rubidium antimonide RbSb (P2_12_12_1, orthorhombic), Pb_Sb (7-fold site), 1 in 16 by DFT-LDA (remark: doubtful: the moment doesn't fit the electron count, so bands are partly filled on this k-mesh) → net spin magnetization integrated over the cell 0.541 μ_B, maximum spin magnetic moment on a single atom 0.345 μ_B
V2Pd2AgAu intermetallic (C2, monoclinic) by mBEEF → calculated bandgap 0.00 eV
CeCoSi (P4/nmm), neutral Co-on-Si antisite, 24-atom cell by GGA-PBEsol → density of states within about 0.4 eV of the Fermi energy 2.601 states/eV per atom, spin polarisation near the Fermi level -1.74 %, net spin magnetization integrated over the cell 0.870 μ_B, maximum spin magnetic moment on a single atom 0.332 μ_B
Ta5Mo4Pt intermetallic (P4/mmm, tetragonal) by r2SCAN+SOC → density of states within about 0.2 eV of the Fermi energy 0.644 states/eV per atom
L12 Pt3Sn (Pm-3m, cubic), Ge_Pt, 1 in 24 by r²SCAN → density of states within about 0.4 eV of the Fermi energy 0.394 states/eV per atom
AsGa2In5Sb6 (Cm, monoclinic), Al_Ga (next to 1 As and 3 Sb), 1 in 6 by r²SCAN → unit cell dimension a 7.812 angstrom, lattice parameter b 4.503 angstrom, c 25.96 angstrom, avg. dopant–NN distance (4 neighbors) 2.671 angstrom, ΔV/V (per-atom volumes) 0.051 %
Au5Cu3Sn8 intermetallic (P3m1, trigonal), N_i^0, 48-atom cell, from the pure elements by r2SCAN+SOC (remark: doubtful: it includes the strain energy of another functional's geometry) → formation energy 2.13 eV
barium iridium germanide Ba3Ir4Ge16 (Fmmm, orthorhombic), Ca_Ba (18-fold site), 1 in 6 by GGA-PBEsol → substitutional energy 0.78 eV
BaAu2InSn intermetallic (I-4m2, tetragonal), (100) surface plane, 6.9 Å film by r²SCAN → average nearest-neighbour interatomic distance 2.907 angstrom, slab thickness between the outermost nuclei 4.962 angstrom, shortest interatomic contact 2.717 angstrom
InCuGa2O4 (P-1), Br substituting for O (site 2 of 4), 1 in 16 by r2SCAN+rVV10 (remark: doubtful: it includes the strain energy of another functional's geometry) → substitutional energy 2.52 eV
Cs2PoI6 (Fm-3m), (111) surface, 13.5 Å film by r²SCAN → electron affinity (EA) 4.08 eV
radium cadmium antimonide RaCd2Sb2 (P-3m1, trigonal) by HSE → calculated direct band gap 0.478 eV
Sc3As2Se (C2/c) by vdW-DF-cx → density of states within about 0.4 eV of the Fermi energy 0.350 states/eV per atom
ordered Ga0.75Al0.25P0.625Sb0.375 (R3m, rhombohedral), S_P (site 1 of 5), 6.67% S by r²SCAN → calculated gap between the highest occupied and lowest unoccupied levels 0.000 eV
AcAt3 (P63/m), (0001) surface, 7.4 Å film by sX-LDA → electron affinity (EA) 3.72 eV
ZrAu3 intermetallic (Pmmn, orthorhombic) by HISS+SOC → density of states within about 0.2 eV of the Fermi energy 0.355 states/eV per atom
barium magnesium phosphide Ba2MgP2 (Ibam, orthorhombic), O_P, 1 in 12 by vdW-DF2 → calculated largest spacing between adjacent energy levels near the Fermi level 0.914 eV, calculated gap between the highest occupied and lowest unoccupied levels 0.000 eV
D022 Al3Ti, Pb_Al (site 1 of 2), 1 in 27 by r²SCAN → substitutional energy 1.58 eV
HfCuAl5 intermetallic (P4/mmm, tetragonal) by r2SCAN+SOC → density of states within about 0.4 eV of the Fermi energy 0.400 states/eV per atom
lead oxide Pb3O4 (Pbam, orthorhombic), Tl_Pb (site 1 of 2), 16.7% Tl by BLYP (remark: doubtful) → net spin magnetization integrated over the cell 0.102 μ_B, maximum spin magnetic moment on a single atom 0.011 μ_B
ordered AgAlS1.5Te0.5 (C2, monoclinic) by GGA-PBEsol → average high-frequency dielectric constant 6.972, polarization-averaged long-wavelength refractive index 2.640
Hf2TaS3Te3, Sb substituting for Te (site 2 of 3) in a sheet, 1 in 9 by GGA-PBEsol → work function φ 4.66 eV
Mg4La2PdAu intermetallic (Amm2, orthorhombic), V_Mg^0 (next to 2 Au, 5 La, 4 Mg and 1 Pd), 32-atom cell, from the pure elements by GGA-PBEsol → formation energy 1.56 eV
MoCr3Rh4 intermetallic (I4/mmm, tetragonal) by SevenNet-l3i5 (machine-learned potential) (remark: not the ground state) → isotropic shear modulus μ (Hill approximation) 88.85 GPa, polycrystalline Young's modulus (Hill) 236.7 GPa, elastic constant C11 293.0 GPa, elastic constant C12 202.7 GPa, elastic constant C13 191.8 GPa, elastic constant C33 366.7 GPa